Computed values

compound  space group  functional  result
SrCa2Cu9  R-3m  DFT-r2SCAN  states at the Fermi level per eV per atom of its element (Sr 4d) 0.60; states at the Fermi level per eV per atom of its element (Ca 3d) 0.54; states at the Fermi level per eV per atom of its element (Cu 3d) 0.10
FeCu4Zn5  P4/mmm  DFT-r2SCAN  states at the Fermi level per eV per atom of its element (Fe 3d) 0.72; states at the Fermi level per eV per atom of its element (Cu 3d) 0.070; states at the Fermi level per eV per atom of its element (Zn 3d) 0.008
Mg6Cu16Si7-type Hf6Ni16Ge7  -  DFT-r2SCAN  states at the Fermi level per eV per atom of its element (Hf 5d) 0.57; states at the Fermi level per eV per atom of its element (Ni 3d) 0.51; states at the Fermi level per eV per atom of its element (Ge 4s) 0.027; states at the Fermi level per eV per atom of its element (Ge 4p) 0.28
KEu2F8  C2/m  DFT-r2SCAN  states at the Fermi level per eV per atom of its element (Eu 5d) 0.008; states at the Fermi level per eV per atom of its element (Eu 4f) 3.27; states at the Fermi level per eV per atom of its element (F 2p) 0.29
ZrNi5Si  P4/mmm  DFT-r2SCAN  states at the Fermi level per eV per atom of its element (Zr 4d) 0.12; states at the Fermi level per eV per atom of its element (Ni 3d) 0.23; states at the Fermi level per eV per atom of its element (Si 3p) 0.31
Y4SiAs2Se  I-4m2  DFT-r2SCAN  states at the Fermi level per eV per atom of its element (Y 4d) 0.13; states at the Fermi level per eV per atom of its element (Si 3p) 0.24; states at the Fermi level per eV per atom of its element (As 4s) 0.001; states at the Fermi level per eV per atom of its element (As 4p) 0.071; states at the Fermi level per eV per atom of its element (Se 4p) 0.020
YRhPdSi2  I-4m2  DFT-r2SCAN  states at the Fermi level per eV per atom of its element (Y 4d) 0.66; states at the Fermi level per eV per atom of its element (Rh 4d) 0.75; states at the Fermi level per eV per atom of its element (Pd 4d) 0.38; states at the Fermi level per eV per atom of its element (Si 3p) 0.34
CaIrZnIn  Cmc21  DFT-r2SCAN  states at the Fermi level per eV per atom of its element (Ca 3d) 0.36; states at the Fermi level per eV per atom of its element (Ir 5d) 0.59; states at the Fermi level per eV per atom of its element (Zn 3d) 0.014; states at the Fermi level per eV per atom of its element (In 5s) 0.060; states at the Fermi level per eV per atom of its element (In 5p) 0.75
Co2Pd9Cu  P4/mmm  DFT-r2SCAN  states at the Fermi level per eV per atom of its element (Co 3d) 0.87; states at the Fermi level per eV per atom of its element (Pd 4d) 0.89; states at the Fermi level per eV per atom of its element (Cu 3d) 0.22
Ba2Ag5In5  Amm2  DFT-r2SCAN  states at the Fermi level per eV per atom of its element (Ba 5d) 0.64; states at the Fermi level per eV per atom of its element (Ag 4d) 0.048; states at the Fermi level per eV per atom of its element (In 5s) 0.080; states at the Fermi level per eV per atom of its element (In 5p) 0.41
LaIrZn2  Cmcm  DFT-r2SCAN  states at the Fermi level per eV per atom of its element (La 5d) 0.71; states at the Fermi level per eV per atom of its element (La 4f) 0.13; states at the Fermi level per eV per atom of its element (Ir 5d) 0.46; states at the Fermi level per eV per atom of its element (Zn 3d) 0.011
NiPd4Zn3  P4/mmm  DFT-r2SCAN  states at the Fermi level per eV per atom of its element (Ni 3d) 1.61; states at the Fermi level per eV per atom of its element (Pd 4d) 0.25; states at the Fermi level per eV per atom of its element (Zn 3d) 0.006
Ba7RhAu3  Cm  DFT-r2SCAN  states at the Fermi level per eV per atom of its element (Ba 5d) 0.71; states at the Fermi level per eV per atom of its element (Rh 4d) 0.15; states at the Fermi level per eV per atom of its element (Au 5d) 0.029
V2CuSn  P4/mmm  DFT-r2SCAN  states at the Fermi level per eV per atom of its element (V 3d) 0.56; states at the Fermi level per eV per atom of its element (Cu 3d) 0.088; states at the Fermi level per eV per atom of its element (Sn 5s) 0.023; states at the Fermi level per eV per atom of its element (Sn 5p) 0.19
Sc6In2CO  Fm-3m  DFT-r2SCAN  states at the Fermi level per eV per atom of its element (Sc 3d) 0.76; states at the Fermi level per eV per atom of its element (In 5s) 0.001; states at the Fermi level per eV per atom of its element (In 5p) 0.008; states at the Fermi level per eV per atom of its element (C 2p) 0.026; states at the Fermi level per eV per atom of its element (O 2p) 0.023
WFe4Rh  F-43m  DFT-r2SCAN  states at the Fermi level per eV per atom of its element (W 5d) 0.77; states at the Fermi level per eV per atom of its element (Fe 3d) 0.52; states at the Fermi level per eV per atom of its element (Rh 4d) 0.49
Mn6(P3O10)(P2O7)2  P21/m  r2SCAN+U  states at the Fermi level per eV per atom of its element (Mn 3d) 0.52; states at the Fermi level per eV per atom of its element (P 3p) 0.007; states at the Fermi level per eV per atom of its element (O 2p) 0.10
Sc5Mg3  P4/mmm  DFT-r2SCAN  states at the Fermi level per eV per atom of its element (Sc 3d) 0.71
Zr3Fe4Si4  Immm  DFT-r2SCAN  states at the Fermi level per eV per atom of its element (Zr 4d) 0.48; states at the Fermi level per eV per atom of its element (Fe 3d) 0.75; states at the Fermi level per eV per atom of its element (Si 3p) 0.12
Ca3Ni3Al  Cmcm  DFT-r2SCAN  states at the Fermi level per eV per atom of its element (Ca 3d) 0.28; states at the Fermi level per eV per atom of its element (Ni 3d) 0.43; states at the Fermi level per eV per atom of its element (Al 3p) 0.51
Nb2Co3Si  P63/mmc  DFT-r2SCAN  states at the Fermi level per eV per atom of its element (Nb 4d) 1.16; states at the Fermi level per eV per atom of its element (Co 3d) 0.94; states at the Fermi level per eV per atom of its element (Si 3p) 0.19
Sr3ScTa2O9  P-3m1  DFT-r2SCAN  states at the Fermi level per eV per atom of its element (Sr 4d) 0.064; states at the Fermi level per eV per atom of its element (Sc 3d) 0.43; states at the Fermi level per eV per atom of its element (Ta 5d) 1.04; states at the Fermi level per eV per atom of its element (O 2p) 0.030
Pd4Te  P-421c  DFT-r2SCAN  states at the Fermi level per eV per atom of its element (Pd 4d) 0.33; states at the Fermi level per eV per atom of its element (Te 5s) 0.033; states at the Fermi level per eV per atom of its element (Te 5p) 0.36
Mg3Ni2Ga3  Cmcm  DFT-r2SCAN  states at the Fermi level per eV per atom of its element (Ni 3d) 0.41; states at the Fermi level per eV per atom of its element (Ga 4s) 0.067; states at the Fermi level per eV per atom of its element (Ga 4p) 0.51